Computed values

(NH2 + H)/Si(100)-(2×1) at one pair per dimer with all NH2 along the same edge of the row, reaction N-H* + ZrCl4 → N-ZrCl3* + HCl (first ligand exchange), lateral cell size 1.18 nm²
functional: r²SCAN+rVV10
remark: this method missed its lab check on barriers; a higher saddle may lie on the way
reaction barrier with respect to the adsorbed initial state: 1.14 eV
ΔE‡ relative to separated reactants: -0.68 eV
reverse barrier (from an intermediate): 0.47 eV
overall barrier Eb (biggest climb from any state to a downstream state, up to and including desorption): 1.83 eV

SiO2(101) surface (α-cristobalite) bearing 4.9 OH/nm² as single silanols, reaction O-SiH2(NHtBu)* + H2O → O-SiH2(OH)* + tBuNH2 (co-reactant's ligand exchange; following O-H* + SiH2(NHtBu)2 → O-SiH2(NHtBu)* + tBuNH2; the grafted Si is bonded to one O of the surface), lateral cell area of 1.63 nm²
functional: ωB97M-V//r²SCAN+rVV10
remark: r2SCAN+rVV10 missed its lab check on barriers; the saddle covers only part of the step
energy barrier measured from the adsorbed state: 0.59 eV
apparent activation energy (TS relative to the separated reactants): -0.09 eV
reverse barrier from the adsorbed products: 1.02 eV
max(Ej − Ei) over all states i and later states j of the reaction path, including the desorbed state: 0.79 eV